First-principles data

harmonic transition-state theory on r2SCAN+rVV10//rev-vdW-DF2 gives the loss of one O atom from adsorbed CH$_3$CO to the Mo(110) surface, leaving CH$_3$C* and O* (remark: the same calculation in rev-vdW-DF2 missed its lab check on barriers) a 200 °C forward rate constant, log10(k/s⁻¹) of 10.7, a 300 °C forward rate constant, log10(k/s⁻¹) of 11.2, a 400 °C forward rate constant, log10(k/s⁻¹) of 11.5 and a log10 of the reverse rate constant in s⁻¹ at 300 °C, per site at unit coverages of -5.3. harmonic transition-state theory on r2SCAN+rVV10//rev-vdW-DF2 gives the loss of one H atom from adsorbed CH$_2$ to the Ru(10$\bar{1}$1) surface, leaving CH* and H* (remark: the same calculation in rev-vdW-DF2 missed its lab check on barriers) a 200 °C forward rate constant, log10(k/s⁻¹) of 12.6, a 300 °C forward rate constant, log10(k/s⁻¹) of 12.7, a 400 °C forward rate constant, log10(k/s⁻¹) of 12.8 and a log10 of the reverse rate constant in s⁻¹ at 300 °C, per site at unit coverages of 3.3. harmonic transition-state theory on optB88-vdW//rev-vdW-DF2 gives the reaction RhCp(CO)2* → RhCp(CO)* + CO* on Rh(211) (remark: the same calculation in rev-vdW-DF2 missed its lab check on barriers; a bond is so stretched that an adsorbate may be little more than its pieces; a lower path, on which other bonds change too, may exist; the barrier may be far too high, as the path may not begin at the reactant's lowest pose; it probably has a faster way to split) a 200 °C forward rate constant, log10(k/s⁻¹) of 4.9, a 300 °C forward rate constant, log10(k/s⁻¹) of 6.3 and a 400 °C forward rate constant, log10(k/s⁻¹) of 7.3. harmonic transition-state theory on rev-vdW-DF2 gives the reaction Ir(EtCp)(chd)* → Ir(cyclo[C(CHCH3)CHCHCHCH])(chd)* + H* on Ir(211) precovered with 7.7 O per nm² (1.82 nm² cell, chd: 1,3-cyclohexadiene) (remark: this method missed its lab check on clean surfaces' barriers; DFT didn't follow the whole path; may be too fast, as any rise to the separated fragments isn't counted) a 200 °C forward rate constant, log10(k/s⁻¹) of 5.0, a 300 °C forward rate constant, log10(k/s⁻¹) of 5.9, a 400 °C forward rate constant, log10(k/s⁻¹) of 6.5 and a log10 of the unblocked reaction probability per gas-surface encounter at 300 °C (no blocking by the layer) of 0.0.